With DFT (r2SCAN), we obtain for Li₂Cu₂O₃ (P2/m) a magnetic moment per atom of 0.00 Bohr magnetons per atom.